Simulation summary

According to DFT-r2SCAN, Ta3Al2N (100) [No. 213] has a surface energy of 2.6 J/m². According to DFT-r2SCAN, the (001) surface of Ba2Ga6O11 [Pnnm] (remark: may be polar) has a surface energy of 1.4 J/m².